We ran HSE06 ΔSCF on r2SCAN+rVV10 geometries on the clean surface of Al2O3 in the amorphous phase (remark: one small patch, and a learned potential made the glass; its calibration, in a metal, may not carry over) and found that its Al 2p3/2 binding energy (interior line, about 4 Å deep, referenced to the vacuum level, calibrated to one measured line) is 79.96 eV.